G₀W₀@r2SCAN gives BaW2O6 (space group C2/m) (start: r²SCAN) a lowest direct Eg^QP (G0W0 from r2SCAN) of 3.06 eV and an offset of the smallest direct gap above the band gap in G0W0 starting from r2SCAN of 0.14 eV.
r2SCAN gives Mn2GeO4 (space group Pnma) a magnetization M of 0.0 Bohr magnetons per atom.
r2SCAN gives K3BiCd2O6 (space group C2/m) a magnetization M of 0.0 Bohr magnetons per atom.
r2SCAN+rVV10 gives a (0001)-oriented Ti2AlN MAX phase surface a surface formation energy of 2.6 J/m².
r2SCAN predicts that a (100)-oriented Mg2ZrCu surface (space group I4/mmm) has a surface formation energy of 1.4 J/m².
DD-r2SCANH with spin-orbit coupling predicts that AgCuZnGeTe4 (space group I-4) has a calculated bandgap of 0.6 eV.
r2SCAN+U predicts that BiCoO(PO4) (space group P21/c) has a largest atom-resolved magnetic moment of 2.61 μ_B, a net magnetization of 0.00 T and an energy gain of the FM state over the most stable alternative spin configuration of -3 meV per magnetic atom.
r2SCAN+rVV10 predicts that Ba2Sc2Ge2O (space group I4/mmm) has a shear modulus of elasticity of 35 GPa and a Young's modulus E of 83 GPa.
r2SCAN predicts that Co2Ir (space group Cm) has a V/N of 12 Å³/atom.
HSE06 gives MnAs2O6 (space group P-31m) a calculated smallest direct gap of 3.72 eV.
r2SCAN+rVV10 gives CaPtCu (space group Imma) a magnetization M of 0.0 Bohr magnetons per atom.
r2SCAN predicts that a (011)-oriented SrMg4Ag surface (space group Cmcm) has a work function φ of 3.0 eV.
r2SCAN predicts that a (21-31)-oriented Y3MoO6 surface (space group R-3) has a surface formation energy of 1.4 J/m².
r2SCAN predicts that a (001)-oriented Cu2HgSnTe4 surface (space group I-42m) has a r2SCAN energy change on adsorption of H2O without dissociation of -0.36 eV.
r2SCAN gives a (110)-oriented Mg3Rh3Ga surface (space group Cmmm) a work function φ of 3.5 eV.
r2SCAN predicts that AgZn2BO4 (space group I-4) has a compression modulus of 169 GPa.
r2SCAN gives Ni3Pt4 (space group I4/mmm) a V/N of 13 Å³/atom.
r2SCAN predicts that a (0001)-oriented Mg3Ag2 surface (space group R-3m) has a work function φ of 3.5 eV.
r2SCAN gives the point defect V_O⁰ in ordered Mg0.5Cd0.5O (space group R-3m) a M_tot(with vacancy) − M_tot(pristine) of 0.00 μ_B.
a hydrogen-like model (on r2SCAN+rVV10's band mass) gives the point defect Al_i in ordered Hg0.25Cd0.75S (space group P-43m) (remark: a hydrogen-like estimate) a position of the defect's donor level below E_CBM of 0.01 eV and a deepest defect level measured from the nearest band edge of 0.13 eV.
r2SCAN+rVV10 predicts that Sc4GeN3 (space group P63/mmc) has a V/N of 13 Å³/atom.
HSE06 predicts that stannite-type Cu2CdSnS4 has a calculated smallest direct gap of 1.09 eV and a calculated Eg^SOC of 1.08 eV. Measurements on it find a band gap of 1.4 eV (tetragonal) and a band gap of 1.38 eV (tetragonal).
r2SCAN+rVV10 predicts that ZnInAsTe (space group Pmm2) has a shear modulus of elasticity of 26 GPa and a Young's modulus E of 66 GPa.
r2SCAN gives Fe2P-type Pt2Ge (space group P-62m) a shear modulus of elasticity of 34 GPa and a Young's modulus E of 95 GPa.